Calculated properties

When TaNbC2 (P-6m2) (+3% uniaxial strain along [11-20]) is calculated with DFT (PBE) (remark: doubtful), the E(ε) − E(0) is 1.186 meV per atom.
When MgZn4CdO6 (P3m1) (+1.6% biaxial strain in the (0001) plane) is calculated with PET-OMAD-S+D3(BJ) (machine-learned potential), the E(ε) − E(0) is 3.329 meV per atom and the average in-plane stress (tensile positive) is 2.645 GPa.
We ran DFT (PBEsol) on MgCdSSe (Pmm2) ([010] axis strained uniaxially by -1%) and found that its E(ε) − E(0) is 0.415 meV per atom and its uniaxial stress (+ tensile, − compressive) is -0.476 GPa.
We ran DFT (PBE) on Na2AuP (Cmcm) (under uniaxial strain of +1% in the [001] direction, other dimensions fixed) and found that its E(ε) − E(0) is 0.165 meV per atom and its uniaxial stress (+ tensile, − compressive) is 0.416 GPa.
We ran SevenNet-l3i5 (machine-learned potential) on ScGaO3 (R32) ((0001) plane strained biaxially by -2.4%) and found that its E(ε) − E(0) is 14.52 meV per atom and its average in-plane stress (tensile positive) is -8.964 GPa.
When GdYO2 (R3m) (+2% equibiaxial strain in (0001), other strain components zero) is calculated with MACE-MPA-0 (machine-learned potential), the E(ε) − E(0) is 9.694 meV per atom and the average in-plane stress (tensile positive) is 3.846 GPa.
We ran PET-OMAD-S (machine-learned potential) on Ru2PtNi (P3m1) ((0001) plane strained biaxially by -1%) and found that its E(ε) − E(0) is 4.586 meV per atom and its average in-plane stress (tensile positive) is -5.695 GPa.
We ran PET-OMat-S+D3(BJ) (machine-learned potential) on BiSbSTe2 (Cm) ((100) plane strained biaxially by +1.6%) and found that its E(ε) − E(0) is 2.624 meV per atom and its average in-plane stress (tensile positive) is 0.869 GPa.